We ran transition-state theory on rev-vdW-DF2//r2SCAN+rVV10 on tricarbonyl(trimethylenemethane)ruthenium adsorbed on a full inhibitor layer of octylphosphonic acid (bound by OctPO3H2 + OH* → PC8H18O3* + H2O; 0.7 per nm²) on SiOCH model surface of methylated a-SiO2 (2.8 Si-CH3/nm², 1.4 OH/nm²) (1.45 nm² periodic slab, gas held at 10 Pa) (remark: not checked against measurements; one patch of a glass that a learned potential made; the slab may have a lower form; with estimated vibrations) and found that its log10(equilibrium coverage) of the molecularly adsorbed species at 250 °C, as a fraction of sites and with reactions neglected is -9.0.